r2SCAN+rVV10 with HSE06 band edges predicts that C2/m As2Te3(001) on P63/mmc MoTe2(0001), fit 2 has a VBO (film − the substrate) of 0.376 eV and a CBO (film − the substrate) of -0.168 eV.
r2SCAN+rVV10 gives P63/mmc MgMoN2(10-10) on I-42d AgInS2(103) an interfacial work of separation of 1.36 J/m^2, a minimum atom–atom distance between film and substrate of 2.45 angstrom and an interface dipole potential step ΔV of -1.46 eV.
r2SCAN+rVV10 gives Ta(100) (Im-3m)/Ba2ZnSb2(010) (Ibam) (remark: this method failed a lab check: work of separation) an interfacial work of separation of 1.22 J/m^2.
HSE06 with spin–orbit coupling predicts that Ga0.875In0.125As/In0.3125Al0.25Ga0.4375As, (001) orientation, at the in-plane lattice constant of InP has a CBO (second layer − the first layer) of 0.196 eV, a VBO (first layer − the second layer) of 0.203 eV, a theoretical E_g(first layer) of 0.616 eV and a theoretical E_g(second layer) of 1.01 eV.
r2SCAN+rVV10 gives P-62m Pd2Si(10-10) on I41/amd ThSiO4(100) (remark: this method failed a lab check: work of separation) an interfacial work of separation of 1.26 J/m^2.
r2SCAN+rVV10 with HSE06 band edges predicts that RbF(100) (Fm-3m) on GaAs(110) (F-43m), lattice match 2 has a VBO (film − the substrate) of -2.25 eV and a CBO (film − the substrate) of 4.19 eV.
r2SCAN+rVV10 predicts that Fdd2 Au2O3(010) on R-3m YOF(0001), fit 2 has an interfacial work of separation of 0.796 J/m^2, a minimum atom–atom distance between film and substrate of 2.02 angstrom and an interface dipole potential step ΔV of 1.29 eV.
DFT-r2SCAN predicts that Sc4C2S (space group Cmcm, orthorhombic) has a first-step mass gain due to Al uptake of 4.0 %.